When scheelite-type hafnium germanate is calculated with GW (G0W0 from r²SCAN), the theoretical bandgap energy is 6.61 eV.